Computed values

Crystal  Space group  System  Method  Remark  Result
Zr₂TaSiC₄  P3m1  substitutional Ga on the Si site, 1 of 4 replaced  HSE12+SOC  -  density of states within about 0.4 eV of the Fermi level 0.252 states/eV per atom
Na2NbVS4  P-6m2  neutral S vacancy (3-fold site), 32-atom cell  GGA-PBEsol  doubtful: a label or description may not fit the structure that was computed  net spin moment of the cell 2 μB; largest spin moment on one atom 0.767 μB